Calculated properties

Crystal	Space group	Case	Functional	Remark	Result
Al3NiPt2Ti2Hf	Amm2	-	BLYP	doubtful: the cell and its end members may not have kept one structure	enthalpy of mixing ΔH_mix from the P-62m end members Hf3Pt2NiAl3 and Ti3Pt2NiAl3 6.658 meV per atom
InHg2RbTe4	I222	(010) facet, film thickness 4.4 Å	HSE06	-	electron affinity χ 3.0 eV
ZrHf3Cl8	Cm	-	optB88-vdW	doubtful	effective mass of electrons 0.63 m_e
Ti2CSb	P63/mmc	(10-10) surface, 5.6 Å film	HSE06	-	electronic DOS in a window of about ±0.2 eV centered on the Fermi energy 0.498 states/eV per atom
BaPd2Au	R-3m	(10-10) surface, 8.0 Å film	HISS	-	electronic DOS in a window of about ±0.2 eV centered on the Fermi energy 0.331 states/eV per atom
Ru3TaB	Pm-3m	Mo replacing Ta (MoTa), on 1 of 8 sublattice sites	rMS-RPBEl	-	electronic DOS in a window of about ±0.4 eV centered on the Fermi energy 0.324 states/eV per atom
Sc2S3	Fddd	Cu replacing Sc (CuSc) (site 2 of 2), on 1 of 16 sublattice sites	PET-OMat-S+D3(BJ) (machine-learned potential)	-	substitution energy E_sub 6.3 eV
MnCa2I6	P-31m	two-dimensional (2D) nanosheet, 1 ML	SOGGA	-	electron affinity χ 3.9 eV
Ra2TeH2	I4/mmm	(101) facet, film thickness 4.2 Å	r2SCAN	-	electron affinity χ 0.9 eV
SrAuZn3	I4mm	neutral Au vacancy, 25-atom cell	r2SCAN	-	mean outward relaxation of the nearest neighbours around the defect -0.086 Å; largest host-atom relaxation distance 0.385 Å
ZrHfPb2O6	R-3	-	ωB97X	-	imaginary refractive index (589 nm) 0.000; imaginary refractive index (193 nm) 0.000
PbCaBa2Se4	P2/m	-	MACE-MPA-0 (machine-learned potential)	-	bulk modulus 41 GPa
NiAs-type MgTe	-	(11-20) facet, film thickness 6.3 Å	TASK	-	ionization energy 5.7 eV
YNiZn3	P21/m	(100) surface, 12.1 Å film	HISS	-	electron work function 3.4 eV
α-PbO	-	Nb replacing Pb (NbPb), on 1 of 16 sublattice sites	vdW-DF-cx	doubtful: it includes the strain energy of another functional's geometry	substitution energy E_sub -1.0 eV
Ge2S3Se	Cm	P substituting for S (site 2 of 3), 16.7% P	rVV10	-	M_tot per cell 1 Bohr magnetons; maximum site-projected spin moment 0.394 Bohr magnetons
CuO	I4/m	Ag replacing Cu (AgCu), on 1 of 16 sublattice sites	r2SCAN	-	electronic DOS in a window of about ±0.4 eV centered on the Fermi energy 0.502 states/eV per atom
ZrPS	C2/m	neutral N in an interstitial position (N(i)), supercell size: 30 atoms	SOGGA	-	electronic DOS in a window of about ±0.4 eV centered on the Fermi energy 0.166 states/eV per atom
Zn3Pd5Sr4	P-6m2	Au replacing Pd (AuPd) (site 2 of 4), on 1 of 15 sublattice sites	r2SCAN	-	lattice constant a 4.425 Å; unit-cell parameter c 16.91 Å; ⟨dNN⟩ (dopant site, 3-fold coordination) 2.608 Å; relative change in volume per atom 0.511 %
Al3Ga3PAs5	P1	Si replacing As (SiAs) (site 2 of 5), on 1 of 10 sublattice sites	AM05	doubtful: it includes the strain energy of another functional's geometry	substitution energy E_sub 1.9 eV
InCuHf2	I4/mmm	(100) facet, film thickness 8.8 Å	HSE06	-	electron work function 4.1 eV
K2FrAs	Fm-3m	Cs replacing K (CsK), on 1 of 16 sublattice sites	HSE06	doubtful: the k-mesh, or the interpolation on it, may be too coarse	calculated widest band gap in the vicinity of the Fermi level 1.030 eV
AlCrF6	R-3	-	PBEsol+SOC	-	net spin moment 0.4 μB per atom
Mo2TaN3	P-31m	-	r2SCAN	-	average volume per atom 10 A^3/atom
tetragonal TiZn2O4	-	Ga replacing Zn (GaZn) (4-fold site), on 1 of 8 sublattice sites	PBEsol	doubtful	M_tot per cell 0.132 Bohr magnetons; maximum site-projected spin moment 0.045 Bohr magnetons
Pt6Y2P	C2/m	-	HISS	-	electronic DOS in a window of about ±0.4 eV centered on the Fermi energy 0.272 states/eV per atom
SnAu2Cs2S4	Fddd	neutral H in an interstitial position (H(i)), supercell size: 36 atoms	r2SCAN	-	largest host-atom relaxation distance 0.514 Å
PuS	Fm-3m	-	rVV10	-	net spin moment 2.9 μB per atom
GaZr4Si	I422	-	r2SCAN	-	lattice constant a 6.662 Å; unit-cell parameter c 5.375 Å; volumetric mass density 6.441 g/cm^3; mean nearest-neighbour (NN) spacing 2.799 Å; avg. distance from Zr to its 15 NNs 3.241 Å
Ga3RhSr	I4mm	(100) facet, film thickness 13.0 Å	HSE06	-	electron work function 3.5 eV
Ga5N3S3	Pmm2	-	PBEsol	-	average volume per atom 15 A^3/atom
Hf8C5N3	R-3m	neutral vacancy on the Hf sublattice (VHf) (next to 3 C and 3 N), supercell size: 32 atoms	PBEsol	-	electronic DOS in a window of about ±0.4 eV centered on the Fermi energy 0.141 states/eV per atom